First-principles data

With TASK, we obtain for an O vacancy with added N near the interface of monoclinic HfO2(001) on amorphous SiO2 (0.8 Å into the monoclinic HfO2 from interface 2) (remark: one site in one model; a metastable level in HSE06; the same calculation in HSE06 missed its lab check) a CTL (+1/0) relative to the m-HfO$_{2}$ VBM of 1.97 eV and a CTL (0/-1) relative to the m-HfO$_{2}$ VBM of 1.71 eV.